YAcK$_2$Se$_4$ [P2/m, No. 10] by r2SCAN → energy of formation -2.06 eV/atom
ZnInGaGeN4 [Pm] by r2SCAN → energy of formation -0.26 eV/atom
CaInLiS3 [C2/m] by r2SCAN → energy of formation -1.51 eV/atom
PtAgRuTi [Pmmm, No. 47] by AM05 → energy of formation -0.30 eV/atom
Mn2InC2 [Cmmm] by r2SCAN (remark: not the ground state; doubtful) → energy of formation 0.43 eV/atom
RhLuH$_6$ [R$\bar{3}$m, No. 166] by r2SCAN → energy of formation -0.40 eV/atom
ScAgGa [Imm2] by r2SCAN → energy of formation -0.49 eV/atom
Bi$_4$Ga$_4$HgSe [R3m, No. 160] by PBEsol → energy of formation -0.01 eV/atom
Ti$_2$GeO [R3m, No. 160] by HSE06 → energy of formation -1.38 eV/atom
ZrIn$_2$F$_6$ [P$\bar{3}$m1, No. 164] by LDA → energy of formation -2.97 eV/atom
SnAlCo$_2$Fe$_8$ [I4/mmm, No. 139] by HSE06 → energy of formation -0.08 eV/atom
Zn$_3$BeS$_4$ [P$\bar{4}$3m, No. 215] by r2SCAN+D4 → energy of formation -1.09 eV/atom
monoclinic In3GaAlSb5 [Cm] by r2SCAN+SOC → energy of formation -0.24 eV/atom
Al$_4$Co$_4$SiGe [C2/m, No. 12] by PET-OMat-S (machine-learned potential) → energy of formation -0.48 eV/atom
full-Heusler SnPd$_2$Mn by HSE06 → energy of formation -0.75 eV/atom
BiInO$_4$ [P2/c, No. 13] by PBEsol → energy of formation -1.18 eV/atom
MgCa2S3 [Immm] by PBEsol → energy of formation -1.93 eV/atom
chalcopyrite MgSiAs$_2$ [I$\bar{4}$2d, No. 122] by AM05 (remark: doubtful: it includes the strain energy of another functional's geometry) → energy of formation -0.28 eV/atom
ScFrTe$_2$ [P6$_3$/mmc, No. 194] by PBEsol → energy of formation -1.20 eV/atom
RhSc$_2$Mg$_3$ [P4/mmm, No. 123] by MACE-MPA-0 (machine-learned potential) → energy of formation -0.36 eV/atom
SnCdPb$_2$S$_4$ [Pmm2, No. 25] by SCAN (remark: doubtful: it includes the strain energy of another functional's geometry) → energy of formation -0.54 eV/atom
AlIn$_2$Sc [P4/mmm, No. 123] by rVV10 → energy of formation -0.25 eV/atom
scheelite WCaO$_4$ by LDA → energy of formation -2.97 eV/atom; vs experiment: formation enthalpy = -1645.2 kJ/mol (single crystal, 298 K)
InTi$_2$N MAX phase by HSE06 (remark: doubtful: it includes the strain energy of another functional's geometry) → energy of formation -1.16 eV/atom